Calculated properties

compound  system  method  remark  result
clean p(2×2)-reconstructed Si(100) surface with asymmetric dimers  band of the rock of CH3 bonded to Si (the highest in wavenumber of 3 such; 3 modes per cell) at the reacting site after the step SiMe3Cl → SiMe3* + Cl*, 1.2 nm² cell  DFT-PBEsol  not checked against measurements; the product may have lower forms; rough, from few k-points  infrared intensity (per cell, summed over both in-plane directions) 390 km/mol
hydroxylated α-Al2O3(0001), with 15.3 bridging OH per nm²  band of the O-H stretch of hydrogen-bonded OH bonded to two Al (the 3rd highest in wavenumber of 3 such; one mode per cell) at the reacting site after the step O-H* + SiMe3Cl → O-SiMe3* + HCl, 1.4 nm² cell  DFT-PBEsol  not checked against measurements; the product may have lower forms  infrared intensity (per cell, field normal to the surface) 0.5 km/mol